First-principles data

According to r2SCAN meta-GGA, O-site F next to Hf-site Sn in monoclinic hafnium dioxide (in its lowest form at each charge) (remark: not checked against measurements) has a P_min (q = -1, E_F at VBM), lowest principal value of the elastic dipole tensor P_ij (P > 0 for expansion) of 12.9 eV, an intermediate principal value of the elastic dipole tensor (positive = expansive) for charge state -1, Fermi level at the VBM of 17.4 eV and a P_max(q = -1, E_F = E_VBM), largest eigenvalue of the elastic dipole tensor (positive = expansion) of 22.9 eV.